First-principles data

* Mg-Pt-Sn compound MgPtSn in P-62m, aluminum incorporated on the platinum sublattice (next to 3 Mg and 6 Sn), 1 in 9: r²SCAN (remark: doubtful) substitution energy 2.4 eV
* Ga4Al3As4Sb3 in P1, Sn substituting for As (site 3 of 4), 1 in 8: r²SCAN+D3(BJ)+SOC (remark: doubtful: it includes the strain energy of another functional's geometry) substitution energy 1.6 eV
* indium tin antimonide (InSn2Sb3) in I4/mmm, tellurium incorporated on the antimony sublattice (next to 1 In and 5 Sn), 1 in 15: PET-OMat-S (machine-learned potential) substitution energy -0.6 eV
* La-Pt-In-Ga compound La2Pt3InGa4 in C222, cadmium incorporated on the gallium sublattice (site 1 of 3), 1 in 12: GGA-PBEsol substitution energy 1.2 eV
* NiSi2 in Fm-3m, In substituting for Ni, 1 in 16: r²SCAN+rVV10 substitution energy 5.3 eV
* antifluorite Mg2Ge in Fm-3m, bismuth incorporated on the magnesium sublattice, 1 in 32: SevenNet-0 (machine-learned potential) substitution energy 1.2 eV
* Y-Cu-In compound YCuIn in P31m, gold incorporated on the copper sublattice (next to 3 In and 6 Y), 1 in 9: AM05 (remark: doubtful: it includes the strain energy of another functional's geometry) substitution energy -1.1 eV
* CaB12Sn in Fm-3m, Al substituting for B, 1 in 48: r²SCAN+rVV10 substitution energy 3.1 eV
* Y2VPO8 in I-4m2, S substituting for O (next to 1 P), 1 in 24: GGA-PBEsol substitution energy 4.2 eV
* NbMoS3Se in P1, Cl substituting for Se, 1 in 6: r²SCAN+D3(BJ) substitution energy -1.2 eV
* Hf3SSe3Te2 in P3m1, chlorine incorporated on the sulfur sublattice, 1 in 4: rVV10 substitution energy 0.2 eV
* H2MnPO5 in C2/c, sulfur incorporated on the oxygen sublattice (next to 1 P), 1 in 20: r²SCAN (remark: not the ground state) substitution energy 3.4 eV
* Al2ScB3N6 in Cm, zinc incorporated on the aluminum sublattice (site 2 of 2), 1 in 6: r²SCAN+rVV10 substitution energy 3.9 eV
* SiO2 in C2/m, silver incorporated on the silicon sublattice (site 2 of 3), 1 in 12: HSE (remark: doubtful: it includes the strain energy of another functional's geometry) substitution energy 13.6 eV
* Cd2OS in Pnma, copper incorporated on the cadmium sublattice (4-fold site), 1 in 16: GGA-PBEsol (remark: doubtful) substitution energy 1.4 eV
* β-GaSe in P63/mmc, nickel incorporated on the selenium sublattice, 1 in 16: rVV10 substitution energy 2.6 eV